Crystal, Space group, Theory, Result
FeRh6Cu, P4/mmm, r2SCAN+SOC, orbital moment of Fe for c-axis magnetisation 0.055 Bohr magnetons; orbital moment of Cu for c-axis magnetisation 0.009 Bohr magnetons; μ_orb of Fe (spins ∥ [110]) 0.062 Bohr magnetons; μ_orb of Cu (spins ∥ [110]) 0.005 Bohr magnetons
orthorhombic InCo2Y, "Pmma, #51", r2SCAN+SOC, Y orbital magnetic moment (spin quantization axis along a) -0.012 Bohr magnetons; In orbital magnetic moment (spin quantization axis along a) -0.002 Bohr magnetons; orbital magnetic moment of yttrium with spins along the b axis -0.018 Bohr magnetons; orbital magnetic moment of indium with spins along the b axis 0.000 Bohr magnetons